Within PET-MAD-S 1.6 (machine-learned potential), Mo2WAl [P4/mmm] is found to have a formation energy of -0.02 eV/atom.
monoclinic VMo2NbS8 [P2/m] was studied in DFT-PBEsol, where its formation energy equals -0.78 eV/atom.
Within DFT-r2SCAN, rhombohedral Ti4CrN5 [R-3m] is found to have a formation energy of -1.74 eV/atom.
Within MACE-MPA-0 (machine-learned potential), rhombohedral Nb2RhCo3 [R-3m] is found to have a formation energy of -0.18 eV/atom.
Within DFT-r2SCAN, tetragonal Cu8Sn [I4/mmm] is found to have a formation energy of 0.04 eV/atom.
Within SCAN+rVV10, monoclinic Ca4SnGeTe6 [C2/m] (remark: doubtful: it includes the strain energy of another functional's geometry) is found to have a formation energy of -1.23 eV/atom.
Within MS0, trigonal MgLaNi2Sb2 [P-3m1] is found to have a formation energy of -0.68 eV/atom.
Within DFT-PBEsol, rhombohedral CoIn2PbO6 [R3] is found to have a formation energy of -1.23 eV/atom.
monoclinic ZrW2SeS5 [Cm] was studied in r2SCAN+rVV10, where its formation energy equals -0.96 eV/atom.
Within DFT-PBEsol, hexagonal Cu2AlGaO4 [P-6m2] is found to have a formation energy of -1.74 eV/atom.
orthorhombic Ba2Au3Ge [Imm2] was studied in DFT-r2SCAN, where its formation energy equals -0.76 eV/atom.
Within SevenNet-l3i5 (machine-learned potential), orthorhombic Ga2ZrO5 [Cmcm] is found to have a formation energy of -2.33 eV/atom.
cubic TiMo15 [Pm-3m] was studied in DFT-HSE06, where its formation energy equals -0.05 eV/atom.
RhNiSi3Ge [Pm] was studied in optPBE-vdW (remark: doubtful: it includes the strain energy of another functional's geometry), where its formation energy equals -0.25 eV/atom.
trigonal MoW3Se7Te [P3m1] was studied in optB88-vdW, where its formation energy equals -0.51 eV/atom.
Within LAK, rhombohedral Pd2Se3 [R-3m] (remark: doubtful: it includes the strain energy of another functional's geometry) is found to have a formation energy of -0.13 eV/atom.
MnHg3S2Te2 [R-3m] was studied in PET-OMat-S (machine-learned potential), where its formation energy equals -0.06 eV/atom.
K2LaRuO6 [Fm-3m] was studied in MACE-MPA-0 (machine-learned potential), where its formation energy equals -1.87 eV/atom.
rhombohedral Ni2Se3 [R-3] was studied in DFT-PBEsol, where its formation energy equals -0.33 eV/atom.
Within SevenNet-0 (machine-learned potential), rhombohedral MgHf2C [R3m] is found to have a formation energy of -0.56 eV/atom.
Within DFT-HSE06, monoclinic ordered Mg0.25Hg0.75Se [C2/m] is found to have a formation energy of -0.43 eV/atom.
Within PET-OMat-S (machine-learned potential), tetragonal BaIrRhP2 [I-4m2] is found to have a formation energy of -0.93 eV/atom.
Within DFT-r2SCAN, trigonal Zn2Hg2SSe3 [P3m1] is found to have a formation energy of -0.52 eV/atom.
rhombohedral Al3Te2 [R-3m] was studied in RPA@r2SCAN, where its formation energy equals -0.17 eV/atom.